Relaxed structures from a DFT study of interstitial H near the interface of HfO2 on Si(001)

They can include metastable forms and reference structures, such as a clean host or a free molecule. Learned potentials proposed many of the starting structures, and made any amorphous part.

A periodic cell (H5Hf39O90Si104, charge +1), relaxed in r2SCAN:
238
Lattice="10.8885 0 0 0 10.8885 0 -0.3885 -0.5417 31.6355" pbc="T T T"
O 6.585 9.666 0.035
O 1.409 9.411 0.14
O 1.194 4.163 0.305
Si 7.694 8.441 0.4
Si 0.2 10.496 0.394
Si 2.407 3.078 0.55
Si 5.46 10.792 0.498
Si 0.015 5.245 0.639
Si 2.467 8.277 0.671
Si 5.838 5.037 0.766
Si 7.465 3.318 1.242
Si 1.26 1.334 1.696
Si 9.398 9.489 1.721
Si 3.993 4.126 1.921
Si 1.204 6.797 1.95
Si 6.731 6.862 1.905
Si 3.991 9.555 1.889
Si 6.653 1.317 1.966
Si 9.429 4.114 2.08
Si 8.132 -0.024 3.195
Si 2.6 0.05 3.186
Si 10.817 2.62 3.221
Si 10.703 8.181 3.221
Si 5.293 2.755 3.31
Si 2.63 5.48 3.273
Si 5.326 8.176 3.253
Si 8.068 5.561 3.357
Si 1.215 9.559 4.547
Si 3.945 1.338 4.634
Si 9.427 1.337 4.606
Si 1.269 4.054 4.571
Si 6.677 4.134 4.641
Si 3.956 6.841 4.636
Si 6.725 9.535 4.571
Si 9.457 6.859 4.697
Si 5.349 -0.013 5.944
Si 8.05 2.721 5.943
Si 2.566 8.196 5.943
Si 10.764 -0.012 5.97
Si 2.607 2.73 5.976
Si 10.809 5.423 5.958
Si 5.3 5.468 5.999
Si 8.043 8.198 5.991
Si 1.231 1.361 7.313
Si 6.683 1.363 7.32
Si 9.414 4.082 7.298
Si 1.247 6.805 7.333
Si 6.68 6.83 7.329
Si 3.955 9.53 7.294
Si 3.951 4.089 7.355
Si 9.402 9.538 7.355
Si 2.597 0 8.646
Si 8.052 5.451 8.643
Si 8.028 0.003 8.705
Si 5.317 2.713 8.692
Si 10.76 2.726 8.666
Si 2.59 5.446 8.716
Si 5.294 8.168 8.671
Si 10.75 8.152 8.692
Si 3.921 1.347 10.036
Si 9.402 1.379 10.035
Si 6.697 4.106 10.005
Si 9.386 6.78 10.05
Si 1.249 9.527 10.011
Si 6.634 9.52 10.049
Si 1.211 4.07 10.061
Si 3.969 6.804 10.061
Si -0.102 0.012 11.357
Si 5.252 -0.015 11.406
Si 2.569 2.696 11.418
Si 8.05 2.769 11.369
Si 5.332 5.418 11.398
Si 10.745 5.428 11.43
Si 7.969 8.107 11.383
Si 2.589 8.171 11.387
Si 6.604 1.449 12.645
Si 9.377 9.515 12.601
Si 3.96 4.053 12.745
Si 1.263 6.789 12.744
Si 1.215 1.343 12.813
Si 9.386 4.077 12.817
Si 6.644 6.746 12.828
Si 3.902 9.504 12.81
Si 8.001 0.058 13.822
Si 10.703 8.163 13.97
Si 2.661 5.427 14.114
Si 2.556 -0.017 14.21
Si -0.113 2.738 14.188
Si 5.286 2.709 14.152
Si 8.008 5.379 14.225
Si 5.23 8.094 14.159
Si 6.689 9.607 15.16
Si 9.244 1.334 15.314
Si 9.478 6.778 15.419
Si 1.13 9.432 15.442
Si 1.321 4.105 15.531
Si 3.971 1.317 15.58
Si 6.605 4.031 15.628
Si 3.93 6.738 15.658
Si 8.107 8.342 16.436
Si 10.323 -0.284 16.556
Si 0.342 5.879 16.726
Si 1.987 7.631 16.672
Si 5.553 -0.011 16.759
Si 7.685 2.294 16.809
Si 2.911 2.969 16.907
Si 5.142 5.206 17.114
O 9.176 9.486 17.199
O 6.639 1.106 17.344
O 6.969 7.648 17.326
O 4.028 4.024 17.592
O 10.567 0.436 18.018
H 8.385 2.835 17.999
O 4.989 9.887 17.961
H 2.153 8.068 18.076
O -0.025 5.423 18.231
O 2.35 2.33 18.308
O 5.73 5.76 18.543
Hf 5.951 7.994 19.028
Hf 9.203 10.225 19.291
O 7.689 8.981 19.403
Hf 0.965 1.39 19.451
O 1.635 10.282 19.524
O 3.877 7.869 19.565
Hf 3.637 9.977 19.685
O 10.544 2.832 19.777
O 8.541 6.149 19.832
O 8.052 0.884 19.872
O 4.289 1.041 19.929
O 5.935 3.002 20.006
Hf 10.076 4.851 19.952
Hf 3.904 3.152 20.174
O 10.087 8.73 20.279
Hf 6.789 4.949 20.426
O 2.439 4.537 20.473
O 8.462 3.768 20.632
O 5.446 9.706 20.609
O 10.454 0.368 20.774
Hf 6.209 0.877 20.752
O 6.485 7.133 20.755
O 4.773 5.045 21.034
O 2.049 1.949 21.066
Hf 3.288 6.591 21.111
Hf 8.361 7.838 21.158
Hf 9.166 2.003 21.359
O 0.305 5.26 21.53
Hf 0.817 9.559 21.452
O 1.474 7.626 21.566
O 2.906 10.056 21.62
O 7.57 9.889 21.884
O 7.263 1.938 22.155
O 4.021 2.857 22.222
Hf 1.618 3.787 22.265
O 4.366 7.644 22.308
O 9.088 6.324 22.403
O -0.268 2.808 22.547
O 6.854 4.93 22.477
O 5.213 0.451 22.63
Hf 3.173 0.86 22.712
Hf 5.656 9.074 22.718
O 10.118 8.71 22.82
O 2.993 5.408 22.917
Hf 0.11 6.742 22.983
Hf 4.979 4.502 23.202
O 1.004 -0.299 23.264
O 7.375 7.952 23.25
O 9.165 0.758 23.383
O 1.996 2.226 23.665
Hf 8.574 9.74 23.699
O 0.813 5.017 24.042
Hf 7.776 5.997 23.998
Hf 0.162 1.455 24.064
Hf 6.741 1.478 24.057
O 1.585 7.692 24.333
O 5.989 3.248 24.398
O 6.608 10.344 24.446
O 3.248 -0.28 24.462
O 5.663 5.976 24.497
O 4.92 8.547 24.727
O 9.878 6.638 24.826
Hf 2.573 5.952 24.923
O 3.614 4.195 25.064
O 8.494 4.402 25.179
Hf 1.593 9.556 25.203
O 5.065 1.332 25.54
O 0.188 2.833 25.52
O 7.954 1.498 25.738
Hf 10.453 4.772 25.74
O 8.805 9.586 25.69
O 0.674 0.377 25.781
Hf 4.768 10.254 25.819
O 7.585 6.994 25.859
Hf 5.608 7.226 26.093
Hf 4.311 2.961 26.396
O 1.353 5.588 26.518
O 3.604 6.758 26.5
Hf 9.349 7.741 26.553
O 0.284 8.693 26.711
O 3.024 9.393 26.706
Hf 7.716 3.285 26.796
O 5.854 4.197 26.879
O 6.172 9.182 27.03
Hf 7.947 -0.125 27.257
Hf 0.413 1.802 27.333
O 2.43 2.671 27.325
O 9.696 3.346 27.333
O 9.847 5.958 27.498
O 4.394 0.313 27.878
O 9.758 0.461 27.86
O 7.015 1.714 27.962
Hf 2.215 6.581 28.086
O 6.011 6.744 28.146
O 8.828 8.861 28.209
O 1.375 0.173 28.52
Hf 3.027 9.846 28.645
O 4.644 2.945 28.73
O 7.759 4.322 28.713
Hf -0.15 9.687 28.666
O 3.592 5.285 28.76
Hf 5.78 4.875 28.857
O 1.591 8.385 28.947
Hf 9.992 4.575 29.002
O 6.911 -0.415 29.134
O 0.452 2.926 29.083
Hf 2.426 3.58 29.148
Hf 5.534 1.139 29.203
O 1.105 5.307 29.176
Hf 6.385 8.504 29.16
O 4.431 8.647 29.39
H 8.941 1.594 30.36
H 8.601 2.247 30.495
O 7.498 7.409 30.51
O 10.196 10.219 30.522
O 2.729 2.414 30.736
O 4.622 0.211 30.817
O 5.468 4.737 30.814
O 9.73 5.076 30.925
H 2.725 7.046 31.156

A periodic cell (H5Hf39O90Si104, net moment 1 μB), relaxed in r2SCAN:
238
Lattice="10.8885 0 0 0 10.8885 0 -0.3885 -0.5417 31.6355" pbc="T T T"
O 1.201 9.428 0.021
O 1.158 4.159 0.274
Si 7.589 8.368 0.42
Si 5.321 10.706 0.436
Si 0.058 10.51 0.509
Si 2.368 3.086 0.57
Si 2.275 8.301 0.629
Si 7.402 3.186 0.748
Si 5.788 4.982 0.725
Si 10.833 5.203 0.653
Si 1.182 1.345 1.712
Si 6.484 1.345 1.849
Si 9.245 9.471 1.76
Si 9.262 4.048 1.93
Si 3.932 4.13 1.942
Si 1.086 6.795 1.946
Si 6.636 6.795 1.921
Si 3.843 9.524 1.856
Si 7.952 0.008 3.145
Si 2.5 0.03 3.193
Si 10.668 2.63 3.168
Si 5.205 8.142 3.218
Si 10.589 8.16 3.232
Si 5.174 2.675 3.292
Si 2.541 5.488 3.26
Si 8.007 5.483 3.311
Si 1.151 4.05 4.531
Si 1.114 9.538 4.546
Si 6.597 9.528 4.534
Si 3.829 1.337 4.641
Si 9.31 1.321 4.569
Si 6.588 4.072 4.59
Si 3.864 6.824 4.639
Si 9.333 6.814 4.679
Si 5.24 -0.023 5.93
Si 10.656 -0.018 5.943
Si 7.965 2.703 5.927
Si 10.719 5.417 5.942
Si 2.481 8.183 5.94
Si 7.935 8.185 5.95
Si 2.483 2.722 5.956
Si 5.228 5.434 5.958
Si 6.601 1.341 7.302
Si 1.127 1.351 7.299
Si 3.865 4.071 7.323
Si 9.335 4.064 7.283
Si 1.166 6.787 7.323
Si 6.595 6.808 7.302
Si 3.873 9.515 7.292
Si 9.307 9.517 7.326
Si 2.517 -0.004 8.626
Si 7.983 5.446 8.619
Si 7.954 -0.011 8.683
Si 5.24 2.7 8.664
Si 10.677 2.715 8.658
Si 2.526 5.435 8.695
Si 5.221 8.148 8.653
Si 10.672 8.142 8.667
Si 3.856 1.334 10.018
Si 9.331 1.362 10.025
Si 1.151 4.057 10.044
Si 6.63 4.096 9.98
Si 9.325 6.767 10.035
Si 1.181 9.515 9.994
Si 6.571 9.502 10.031
Si 3.906 6.788 10.05
Si 10.73 0.005 11.341
Si 7.99 2.764 11.348
Si 5.199 -0.021 11.383
Si 2.517 2.689 11.399
Si 5.281 5.409 11.381
Si 10.699 5.425 11.409
Si 7.92 8.101 11.363
Si 2.535 8.164 11.369
Si 6.557 1.439 12.631
Si 9.333 9.503 12.592
Si 3.919 4.038 12.73
Si 1.228 6.774 12.735
Si 1.171 1.333 12.798
Si 9.347 4.069 12.798
Si 6.604 6.737 12.811
Si 3.86 9.496 12.794
Si 7.97 0.059 13.801
Si 10.672 8.154 13.948
Si 5.25 2.701 14.134
Si 2.638 5.42 14.097
Si 5.202 8.092 14.142
Si 2.523 -0.018 14.192
Si -0.141 2.737 14.172
Si 7.98 5.381 14.204
Si 6.67 9.605 15.147
Si 9.222 1.329 15.302
Si 9.463 6.772 15.408
Si 1.103 9.424 15.421
Si 1.308 4.099 15.526
Si 3.95 1.305 15.575
Si 6.582 4.025 15.604
Si 3.915 6.727 15.647
Si 8.111 8.353 16.415
Si 10.319 -0.278 16.542
Si 5.55 -0.011 16.749
Si 0.334 5.878 16.711
Si 1.974 7.63 16.654
Si 7.667 2.297 16.785
Si 2.916 2.974 16.9
Si 5.147 5.207 17.106
O 9.17 9.497 17.204
O 6.623 1.114 17.349
O 6.99 7.659 17.334
O 4.039 4.02 17.613
O 10.599 0.426 18.018
H 8.366 2.847 17.975
O 5.014 9.89 17.98
H 2.159 8.072 18.057
O -0.018 5.423 18.229
O 2.377 2.34 18.323
O 5.754 5.756 18.539
Hf 5.987 8 19.023
Hf 9.238 10.219 19.295
Hf 0.998 1.385 19.446
O 7.725 8.976 19.423
O 1.681 10.288 19.547
O 3.918 7.885 19.591
Hf 3.687 9.989 19.697
O 10.588 2.834 19.797
O 8.094 0.884 19.887
O 8.585 6.152 19.859
O 4.318 1.06 19.955
O 5.969 3.006 20.027
Hf 10.124 4.857 19.959
Hf 3.929 3.17 20.148
O 10.125 8.737 20.305
Hf 6.83 4.96 20.42
O 2.483 4.56 20.485
O 8.504 3.771 20.634
O 5.495 9.736 20.636
O 10.497 0.371 20.789
Hf 6.25 0.916 20.76
O 6.521 7.132 20.754
O 4.82 5.061 21.043
O 2.083 1.966 21.068
Hf 3.353 6.614 21.136
Hf 8.392 7.841 21.171
Hf 9.224 2.012 21.365
Hf 0.866 9.573 21.471
O 0.351 5.266 21.55
O 1.529 7.638 21.589
O 2.955 10.069 21.639
O 7.637 9.875 21.908
O 7.332 1.943 22.175
O 4.049 2.885 22.215
Hf 1.675 3.796 22.273
O 4.424 7.667 22.346
O 9.15 6.338 22.431
O 6.906 4.942 22.483
O 5.275 0.488 22.648
O -0.215 2.811 22.573
Hf 3.232 0.884 22.708
Hf 5.714 9.107 22.746
O 3.049 5.423 22.937
O 10.192 8.723 22.855
Hf 0.173 6.755 22.999
Hf 5.028 4.508 23.204
O 1.08 -0.275 23.287
O 7.421 7.945 23.27
O 9.225 0.76 23.425
O 2.058 2.239 23.678
Hf 8.637 9.739 23.721
Hf 7.84 5.986 24.007
Hf 0.228 1.466 24.089
Hf 6.815 1.478 24.079
O 0.881 5.031 24.067
O 6.019 3.236 24.382
O 1.657 7.722 24.364
O 6.68 10.349 24.448
O 3.354 -0.261 24.469
O 5.731 5.971 24.524
O 4.996 8.574 24.78
Hf 2.637 5.976 24.944
O 9.959 6.644 24.854
O 3.676 4.216 25.097
O 8.569 4.4 25.221
Hf 1.723 9.596 25.218
O 5.146 1.341 25.607
O 0.282 2.839 25.554
O 8.872 9.578 25.72
O 0.769 0.386 25.811
O 8.014 1.482 25.783
Hf 10.54 4.781 25.77
O 7.662 6.999 25.859
Hf 4.834 10.271 25.897
Hf 5.687 7.232 26.103
Hf 4.386 2.981 26.421
O 3.682 6.814 26.495
O 1.437 5.637 26.554
Hf 9.399 7.725 26.564
O 0.357 8.727 26.744
Hf 7.818 3.26 26.848
O 3.09 9.51 26.782
O 5.954 4.148 26.915
O 6.289 9.198 27.083
Hf 8.045 -0.164 27.313
Hf 0.497 1.803 27.37
O 2.534 2.64 27.377
O 9.796 3.346 27.364
O 9.922 5.965 27.518
O 9.866 0.437 27.885
O 4.582 0.284 27.964
O 7.148 1.662 28.044
Hf 2.382 6.614 28.123
O 6.148 6.712 28.131
O 8.97 8.847 28.245
O 1.455 0.166 28.606
Hf 0.03 9.609 28.575
O 7.853 4.296 28.745
O 3.711 5.223 28.655
O 4.775 2.907 28.826
Hf 3.189 9.923 28.817
Hf 5.889 4.865 28.9
Hf 10.114 4.596 29.029
O 1.698 8.415 28.982
O 0.545 2.936 29.107
Hf 2.523 3.578 29.188
O 1.235 5.325 29.193
O 4.399 8.403 29.241
Hf 6.381 8.46 29.2
O 7.061 -0.471 29.276
Hf 5.698 1.153 29.315
H 9.041 -0.408 30.431
O 7.495 7.367 30.527
O 4.427 -0.061 30.622
O 9.987 10.291 30.557
O 2.758 2.406 30.78
O 5.358 4.892 30.803
H 7.226 2.302 30.894
O 9.76 5.122 30.898
H 2.541 7.079 31.115
O 6.047 9.004 31.594

A periodic cell (H5Hf39O90Si104, charge -1), relaxed in r2SCAN:
238
Lattice="10.8885 0 0 0 10.8885 0 -0.3885 -0.5417 31.6355" pbc="T T T"
O 1.244 9.286 0.177
O 1.125 4.103 0.264
Si 7.309 3.037 0.393
Si 7.571 8.335 0.387
Si 0.115 10.457 0.409
Si 2.37 3.064 0.532
Si 5.304 10.675 0.458
Si 5.788 4.898 0.681
Si 10.794 5.138 0.662
Si 2.316 8.163 0.699
Si 1.195 1.29 1.669
Si 9.259 9.456 1.68
Si 6.479 1.352 1.81
Si 9.124 3.917 1.76
Si 3.925 4.095 1.926
Si 6.626 6.732 1.878
Si 3.856 9.452 1.878
Si 1.069 6.691 1.988
Si 7.935 -0.032 3.083
Si 10.62 2.592 3.066
Si 2.494 -0.016 3.172
Si 8.003 5.394 3.228
Si 5.226 8.079 3.213
Si 10.561 8.124 3.191
Si 5.153 2.623 3.266
Si 2.528 5.406 3.281
Si 9.299 1.279 4.507
Si 1.103 3.975 4.496
Si 6.573 4.027 4.544
Si 1.097 9.492 4.509
Si 6.605 9.487 4.504
Si 3.814 1.29 4.62
Si 9.31 6.749 4.613
Si 3.859 6.772 4.621
Si 5.236 -0.069 5.904
Si 10.641 -0.058 5.904
Si 2.448 2.665 5.93
Si 7.953 2.66 5.883
Si 5.224 5.381 5.937
Si 10.698 5.371 5.906
Si 2.466 8.143 5.911
Si 7.93 8.13 5.914
Si 1.105 1.303 7.28
Si 6.592 1.302 7.272
Si 3.842 4.024 7.289
Si 9.314 4.024 7.252
Si 1.149 6.743 7.289
Si 6.582 6.767 7.276
Si 3.86 9.477 7.265
Si 9.296 9.471 7.289
Si 2.503 -0.044 8.61
Si 5.226 2.662 8.639
Si 10.661 2.68 8.639
Si 7.967 5.405 8.602
Si 5.208 8.111 8.633
Si 10.663 8.107 8.645
Si 7.943 -0.053 8.659
Si 2.51 5.395 8.671
Si 3.844 1.3 9.999
Si 9.316 1.326 10.005
Si 1.135 4.022 10.025
Si 6.611 4.06 9.963
Si 9.31 6.734 10.012
Si 3.89 6.753 10.029
Si 1.168 9.478 9.978
Si 6.557 9.468 10.011
Si 10.719 -0.027 11.332
Si 7.976 2.732 11.336
Si 5.189 -0.053 11.374
Si 2.505 2.659 11.388
Si 5.267 5.379 11.371
Si 10.683 5.394 11.398
Si 2.523 8.134 11.359
Si 7.907 8.072 11.354
Si 6.548 1.41 12.625
Si 9.319 9.476 12.585
Si 3.901 4.016 12.722
Si 1.205 6.755 12.722
Si 1.159 1.306 12.79
Si 9.328 4.042 12.788
Si 6.589 6.712 12.803
Si 3.848 9.468 12.786
Si 7.96 0.032 13.812
Si 10.659 8.135 13.962
Si 5.243 2.683 14.132
Si 2.617 5.403 14.093
Si 5.191 8.073 14.143
Si 2.514 -0.044 14.193
Si -0.156 2.714 14.166
Si 7.968 5.359 14.205
Si 6.66 9.58 15.158
Si 9.219 1.306 15.307
Si 9.443 6.753 15.419
Si 1.093 9.406 15.436
Si 1.286 4.08 15.516
Si 3.94 1.29 15.565
Si 6.568 4.014 15.609
Si 3.897 6.71 15.641
Si 8.096 8.337 16.446
Si 10.308 10.594 16.575
Si 0.316 5.852 16.726
Si 1.961 7.607 16.667
Si 5.536 -0.023 16.756
Si 7.663 2.287 16.788
Si 2.892 2.952 16.888
Si 5.123 5.198 17.117
O 9.16 9.48 17.212
O 6.618 1.103 17.33
O 6.962 7.644 17.34
O 4.01 4.008 17.568
O 10.578 0.415 18.037
H 8.363 2.834 17.977
O 4.994 9.888 17.972
H 2.153 8.034 18.072
O -0.029 5.405 18.239
O 2.318 2.305 18.27
O 5.711 5.752 18.543
Hf 5.973 8 19.055
Hf 9.221 10.233 19.335
O 7.719 8.975 19.414
Hf 0.995 1.401 19.482
O 3.913 7.904 19.598
O 1.68 10.301 19.559
Hf 3.688 10.016 19.728
O 10.57 2.841 19.796
O 8.083 0.908 19.902
O 4.339 1.079 19.936
O 8.579 6.145 19.865
Hf 10.118 4.861 19.997
O 5.986 3.023 20.06
Hf 3.95 3.184 20.241
O 10.117 8.749 20.329
O 2.495 4.577 20.498
Hf 6.842 4.959 20.48
O 5.506 9.744 20.637
O 8.514 3.779 20.694
O 10.488 0.381 20.802
Hf 6.249 0.916 20.802
O 6.522 7.126 20.76
O 2.096 1.99 21.075
O 4.829 5.072 21.082
Hf 3.356 6.639 21.168
Hf 8.384 7.86 21.198
Hf 9.219 2.01 21.413
Hf 0.872 9.593 21.5
O 0.36 5.295 21.561
O 1.54 7.66 21.591
O 2.966 10.082 21.653
O 7.666 9.893 21.89
O 7.323 1.943 22.222
O 4.056 2.897 22.261
Hf 1.678 3.833 22.307
O 9.16 6.37 22.438
O 4.44 7.694 22.359
O 6.92 4.946 22.526
O -0.21 2.845 22.571
O 5.249 0.478 22.662
Hf 3.205 0.874 22.78
Hf 5.722 9.143 22.791
O 10.228 8.76 22.882
O 3.048 5.459 22.952
Hf 0.186 6.787 23.024
O 1.11 -0.2 23.263
Hf 5.026 4.555 23.255
O 7.439 7.977 23.264
O 9.252 0.786 23.419
O 2.058 2.291 23.699
Hf 8.651 9.772 23.745
Hf 0.23 1.509 24.113
O 0.887 5.066 24.083
Hf 7.871 6.021 24.051
Hf 6.819 1.504 24.151
O 5.951 3.245 24.432
O 1.666 7.763 24.352
O 6.73 10.377 24.417
O 3.333 -0.21 24.531
O 5.769 6.016 24.534
O 5.008 8.64 24.786
O 9.968 6.68 24.864
Hf 2.641 6.031 24.985
O 3.7 4.292 25.115
O 8.584 4.438 25.252
Hf 1.688 9.6 25.302
O 0.289 2.894 25.558
O 5.199 1.334 25.669
O 8.887 9.638 25.734
O 0.756 0.427 25.804
O 8.031 1.543 25.802
Hf 10.562 4.838 25.808
O 7.694 7.071 25.86
Hf 4.783 10.297 25.983
Hf 5.717 7.285 26.118
Hf 4.459 3.034 26.416
O 3.696 6.902 26.487
O 1.454 5.714 26.583
Hf 9.449 7.795 26.608
O 0.383 8.738 26.74
O 3.055 9.542 26.826
Hf 7.867 3.311 26.919
O 6.015 4.208 26.924
O 6.255 9.207 27.082
O 2.59 2.703 27.333
Hf 8.06 -0.126 27.37
Hf 0.548 1.857 27.375
O 9.846 3.417 27.396
O 9.94 6.02 27.549
O 9.872 0.534 27.877
O 4.561 0.311 28.029
O 7.18 1.712 28.088
O 6.157 6.747 28.12
Hf 2.439 6.741 28.17
O 8.959 8.933 28.239
O 1.476 0.264 28.577
O 3.761 5.296 28.605
Hf -0.02 9.749 28.716
O 4.8 2.955 28.778
O 7.88 4.365 28.771
Hf 5.916 4.908 28.929
Hf 3.165 10.008 28.896
O 1.652 8.514 29.042
O 0.654 3.024 29.071
Hf 10.193 4.657 29.063
O 6.966 -0.462 29.232
Hf 2.616 3.644 29.152
O 1.303 5.412 29.213
O 4.303 8.358 29.175
Hf 6.299 8.483 29.207
Hf 5.763 1.216 29.395
H 9.698 2.249 30.13
H 8.989 2.474 30.231
O 7.423 7.325 30.487
O 10.219 10.272 30.524
O 4.38 -0.103 30.65
O 2.79 2.448 30.755
O 5.249 4.938 30.801
O 9.813 5.201 30.92
H 2.589 6.954 31.179
O 6.014 8.969 31.577

A periodic cell (H5Hf39O90Si104, charge +1), relaxed in r2SCAN:
238
Lattice="10.8885 0 0 0 10.8885 0 -0.3885 -0.5417 31.6355" pbc="T T T"
O 1.177 4.152 0.243
O 1.361 9.347 0.156
Si 7.666 8.438 0.355
Si 0.179 10.468 0.372
Si 5.371 10.725 0.409
Si 8.109 2.5 0.516
Si 2.367 3.058 0.498
Si 10.866 5.205 0.621
Si 2.413 8.218 0.694
Si 5.422 5.419 0.776
Si 1.213 1.32 1.659
Si 9.344 9.496 1.684
Si 6.579 1.313 1.815
Si 9.295 4.028 1.869
Si 3.887 4.098 1.935
Si 6.683 6.943 1.915
Si 3.932 9.53 1.868
Si 1.135 6.752 1.953
Si 8.013 -0.034 3.129
Si 10.718 2.629 3.134
Si 2.542 0.035 3.152
Si 5.287 2.701 3.216
Si 7.986 5.435 3.22
Si 10.628 8.159 3.183
Si 2.554 5.468 3.302
Si 5.256 8.2 3.283
Si 9.355 1.316 4.531
Si 1.175 4.018 4.539
Si 1.153 9.536 4.506
Si 3.895 1.351 4.561
Si 6.618 4.081 4.577
Si 3.905 6.822 4.634
Si 9.346 6.795 4.586
Si 6.673 9.542 4.569
Si 5.285 0.001 5.911
Si 10.7 -0.026 5.914
Si 2.542 2.703 5.929
Si 8.003 2.697 5.898
Si 10.724 5.41 5.903
Si 2.505 8.188 5.919
Si 7.989 8.156 5.937
Si 5.262 5.431 5.957
Si 1.174 1.338 7.271
Si 6.635 1.353 7.289
Si 3.895 4.063 7.308
Si 9.36 4.061 7.262
Si 1.179 6.787 7.287
Si 6.632 6.801 7.291
Si 3.904 9.526 7.26
Si 9.352 9.506 7.3
Si 2.547 -0.012 8.617
Si 10.716 2.71 8.63
Si 8.009 5.434 8.614
Si 5.25 8.153 8.629
Si 7.986 -0.021 8.66
Si 5.271 2.703 8.66
Si 2.54 5.431 8.668
Si 10.705 8.14 8.659
Si 3.883 1.332 10.006
Si 9.363 1.357 9.997
Si 1.174 4.053 10.026
Si 6.655 4.093 9.978
Si 3.926 6.789 10.021
Si 9.349 6.764 10.02
Si 1.21 9.51 9.984
Si 6.597 9.501 10.012
Si -0.134 0.001 11.331
Si 8.018 2.754 11.337
Si 5.223 -0.028 11.375
Si 2.538 2.687 11.389
Si 5.296 5.411 11.37
Si 10.717 5.417 11.4
Si 7.938 8.097 11.355
Si 2.559 8.159 11.36
Si 6.581 1.433 12.62
Si 9.351 9.501 12.579
Si 3.934 4.042 12.72
Si 1.24 6.775 12.721
Si 1.19 1.331 12.789
Si 9.363 4.064 12.788
Si 6.618 6.737 12.802
Si 3.88 9.491 12.784
Si 7.985 0.05 13.805
Si 10.686 8.153 13.951
Si 5.269 2.701 14.127
Si 2.645 5.419 14.095
Si 5.215 8.09 14.14
Si 2.54 -0.024 14.187
Si -0.129 2.732 14.167
Si 7.992 5.374 14.199
Si 6.681 9.597 15.148
Si 9.238 1.324 15.299
Si 9.467 6.769 15.405
Si 1.118 9.422 15.423
Si 1.312 4.094 15.516
Si 3.962 1.307 15.561
Si 6.594 4.025 15.603
Si 3.922 6.729 15.64
Si 8.112 8.344 16.428
Si 10.326 10.604 16.551
Si 5.553 -0.014 16.747
Si 0.337 5.869 16.715
Si 1.981 7.623 16.658
Si 7.68 2.294 16.787
Si 2.914 2.964 16.893
Si 5.145 5.205 17.104
O 9.178 9.488 17.193
O 6.635 1.108 17.328
O 6.977 7.652 17.323
O 4.032 4.02 17.572
O 10.59 0.428 18.015
H 8.381 2.839 17.976
O 5.002 9.889 17.959
H 2.161 8.057 18.061
O -0.016 5.415 18.226
O 2.361 2.323 18.294
O 5.739 5.754 18.532
Hf 5.975 7.995 19.031
Hf 9.23 10.226 19.299
O 7.718 8.978 19.404
Hf 0.995 1.392 19.455
O 1.67 10.288 19.533
O 3.907 7.879 19.571
Hf 3.673 9.988 19.693
O 10.576 2.835 19.785
O 8.576 6.146 19.84
O 8.085 0.891 19.879
O 4.327 1.051 19.933
O 5.973 3.006 20.016
Hf 10.114 4.854 19.965
Hf 3.941 3.159 20.189
O 10.117 8.737 20.293
Hf 6.827 4.949 20.432
O 2.483 4.549 20.482
O 8.502 3.771 20.648
O 5.485 9.715 20.615
O 6.517 7.124 20.747
O 10.487 0.372 20.779
Hf 6.246 0.886 20.764
O 4.816 5.051 21.048
O 2.088 1.962 21.066
Hf 3.336 6.605 21.126
Hf 8.388 7.84 21.16
Hf 9.207 2.006 21.374
O 0.35 5.27 21.541
Hf 0.857 9.572 21.466
O 1.52 7.638 21.575
O 2.947 10.063 21.626
O 7.617 9.896 21.886
O 7.302 1.942 22.176
O 4.063 2.865 22.233
Hf 1.665 3.8 22.276
O 4.415 7.66 22.322
O 9.142 6.339 22.408
O 6.902 4.926 22.489
O 5.25 0.458 22.64
O -0.223 2.82 22.556
Hf 3.206 0.862 22.727
Hf 5.7 9.096 22.738
O 10.181 8.728 22.842
O 3.044 5.424 22.929
Hf 0.165 6.76 22.991
Hf 5.02 4.513 23.212
O 7.42 7.956 23.244
O 1.068 -0.264 23.265
O 9.219 0.767 23.39
O 2.045 2.246 23.675
Hf 8.623 9.751 23.703
Hf 7.838 6.002 24.001
Hf 0.212 1.472 24.078
Hf 6.779 1.481 24.079
O 0.875 5.038 24.059
O 1.648 7.719 24.345
O 6.001 3.249 24.439
O 6.668 10.348 24.442
O 3.311 -0.275 24.476
O 5.729 5.981 24.505
O 9.942 6.653 24.832
O 4.973 8.559 24.751
Hf 2.627 5.985 24.945
O 3.669 4.227 25.075
O 8.559 4.415 25.2
Hf 1.665 9.574 25.241
O 0.254 2.856 25.533
O 5.121 1.321 25.565
O 8.864 9.609 25.697
O 0.738 0.397 25.791
O 8.004 1.511 25.751
Hf 10.529 4.802 25.757
O 7.656 7.02 25.844
Hf 4.801 10.255 25.867
Hf 5.681 7.23 26.094
Hf 4.403 2.987 26.378
O 3.683 6.782 26.514
O 1.427 5.645 26.552
Hf 9.41 7.763 26.557
O 0.349 8.708 26.723
Hf 7.806 3.286 26.815
O 3.068 9.459 26.769
O 5.941 4.206 26.916
O 6.235 9.176 27.048
Hf 8.02 -0.132 27.29
Hf 0.488 1.822 27.344
O 2.526 2.701 27.324
O 9.773 3.372 27.35
O 9.902 5.984 27.503
O 4.499 0.322 27.915
O 9.827 0.492 27.854
O 7.09 1.706 27.991
Hf 2.353 6.654 28.13
O 6.126 6.705 28.13
O 8.896 8.891 28.205
O 1.447 0.21 28.537
Hf -0.058 9.707 28.65
O 7.835 4.312 28.749
O 4.734 2.96 28.763
O 3.704 5.317 28.814
Hf 3.131 9.919 28.769
Hf 5.886 4.862 28.886
Hf 10.101 4.62 29.004
O 1.66 8.443 28.988
O 0.542 2.965 29.081
Hf 2.518 3.612 29.138
Hf 6.386 8.483 29.146
O 6.948 -0.435 29.176
O 1.209 5.352 29.175
Hf 5.635 1.162 29.25
O 4.411 8.462 29.261
O 7.488 7.349 30.489
O 10.231 10.197 30.49
O 4.442 -0.002 30.648
O 2.78 2.425 30.731
H 7.005 2.505 30.928
O 5.489 4.667 30.92
O 9.771 5.146 30.894
H 2.699 6.974 31.193
H 8.701 0.999 31.577
O 6.114 9.054 31.565
